Computed values

Q: What does r2SCAN+rVV10 give for bis(ethylcyclopentadienyl)ruthenium adsorbed on a full inhibitor layer of butanoic acid (bound by nPrCOOH → C4H7O2* + ½ H2; 6.3 per nm²) on bare Ru(0001) surface (supercell area of 1.57 nm²) (remark: not checked against measurements)?
A: The molecular adsorption energy (negative if bound) is -0.54 eV.

Q: What does LAK on r2SCAN geometries give for an In atom (neighbours O at 2.13, 2.18, 2.19, 2.21 and 2.22 Å; nearest metal Zn at 3.12 Å; 2.1 Å from the defect) at an O vacancy (charge +1; the missing O was bonded to 1 In, 1 Ga and 2 Zn; nearest metals Ga at 1.8 Å, In at 2.1 Å, Zn at 2.3 Å, Zn at 2.5 Å and In at 3.6 Å) in amorphous InGaZnO4 (cooled at 270 K/ps) (remark: not checked against measurements; a learned potential made the glass; the isotropic part lacks core polarization; this form is never the stable one in HSE06)?
A: The isotropic ¹¹⁵In hyperfine coupling is 597 MHz, the principal ¹¹⁵In hyperfine value (smallest in size) is 559 MHz, the principal ¹¹⁵In hyperfine value (middle in size) is 562 MHz and the principal ¹¹⁵In hyperfine value (largest in size) is 668 MHz.

Q: What does RPBE//rev-vdW-DF2 give for CH₃CH₂CH₂(ads) → CH₃CH₂CH(ads) + H(ads) on ε-TaN(10-11) (N termination)?
A: The activation barrier from the adsorbed reactant is 0.81 eV.

Q: What does r2SCAN+rVV10//rev-vdW-DF2 give for an adlayer of atomic Cl on Si-terminated C49-TiSi2(021) (axes a < c < b) (1.36 nm² cell) (remark: not checked against measurements; the surface itself rearranges)?
A: The mean formation energy per adsorbate (8.8 per nm², against Cl2(g)) is -2.21 eV.